magnesium lead tin telluride (MgPb2SnTe4) (P2/m, No. 10) / DFT (r2SCAN) / lattice parameter along the a axis: 7.758 angstrom / b lattice parameter: 4.491 angstrom / c-axis lattice parameter: 7.817 angstrom / ρ: 6.898 g cm⁻³ / average nearest-neighbor distance: 3.115 angstrom / angle β between the conventional lattice vectors a and c: 109.3 °
Rh4NiAu intermetallic (P4/mmm, No. 123) / DFT-LDA (remark: without LO-TO splitting) / highest Γ-point phonon frequency: 255 1/cm
zinc zirconium oxide (ZnZrO3) (Pnma, No. 62) / r2SCAN+D3(BJ)-ATM / formation energy from the elements: -2.79 eV per atom
Ba2Au2In (Immm) / OFR2 / volume per atom: 29.6 Å³ per atom
KLi2VSe4 (I-42m) / DFT (r2SCAN) / electron effective mass m*: 1.17 m0
Ti2CuGe (P4/mmm) / HSEsol (remark: without LO-TO splitting) / highest Γ-point phonon frequency: 346 1/cm
BeZn3SeTeS2 (Pmm2, No. 25) / hybrid DFT (HSE06) / electron effective mass m*: 0.24 m0
yttrium aluminum fluoride (YAlF6) (Fm-3m, No. 225) / BLYP (remark: without LO-TO splitting) / highest Γ-point phonon frequency: 623 1/cm
barium yttrium copper selenide (BaYCuSe3) (Cmcm, No. 63), ε_biax = -1% in the (001) plane / DFT (PBEsol) / ΔE vs. the undeformed cell: 1.822 meV per atom / average in-plane stress (tensile positive): -1.200 GPa
yttrium gallium nitride (Y3GaN) (Pm-3m, No. 221), uniaxially strained by +0.8% along [001] / DFT-LDA / electronic density of states near the Fermi level (within about 0.2 eV): 0.343 states/eV per atom / ΔE vs. the undeformed cell: 0.782 meV per atom / σ_uniaxial (tensile > 0): 1.637 GPa
strontium silver telluride (SrAg2Te2) (P-3m1, No. 164) / HLE16 / electron effective mass m*: 0.20 m0
BaRaCaWO6 (F-43m) / PBEsol+D3(BJ) / computed E_gap: 2.86 eV
RbSi (P3m1) / rev-vdW-DF2 / formation energy from the elements: 0.08 eV per atom
GaAl3PAs3 (Cm, No. 8) / hybrid DFT (HSE06) / volume per atom: 22.3 Å³ per atom
wurtzite CdSe (P63mc, No. 186), ε_biax = -1% in the (10-10) plane / HSEsol / computed E_gap: 1.49 eV; vs experiment: unstrained CdSe (hexagonal, P63mc): band gap = 1.74 eV
MgPt2Zn2Ga2 intermetallic (R-3m, No. 166) / DFT (PBEsol) / formation energy from the elements: -0.53 eV per atom